DFT results

[one-shot HSE06 on r2SCAN+rVV10 orbitals and geometries] a free-standing (011) film of 8 cation layers cut from polar orthorhombic (Pca21) ZrO2, polar axis c, with 1 × (O replaced by N on the positive face and H⁺ added on the negative face) per 38 Å² cell (remark: not checked against measurements; the bare film is only metastable): E(modified film + released H2O) − E(bare film + consumed NH3), per pair of charges added to the faces = 0.517 eV
[PBEsol on r2SCAN+rVV10 geometries] a free-standing (100) film of 8 cation layers cut from tetragonal (P42/nmc) HfO2, indexed on a 3.6 × 3.6 × 5.2 Å cell, with 1 × (O replaced by NH) on each face per 37 Å² cell (remark: not checked against measurements; it may have no barrier to the lower form; rough, as the bare film leaves this phase; only metastable): surface functionalization energy per O replaced by NH (from the bare film, reactant NH3, byproduct H2O, negative if downhill) = 1.581 eV
[one-shot HSE06 on r2SCAN+rVV10 orbitals and geometries] unsupported (112) nanosheet comprising 8 cationic layers of t-Hf0.5Zr0.5O2 (P42/nmc), indexed using lattice parameters 3.6, 3.6 and 5.2 Å, Hf planes alternating with Zr planes, 1 exchange(s) of type O → 2 F per 37 Å² on each of the two surfaces (remark: not checked against measurements; it may have no barrier to the lower form; rough, as the bare film leaves this phase; only metastable): reaction energy relative to the bare film per O replaced by 2 F, consuming HF and releasing H2O (negative if favorable) = -2.720 eV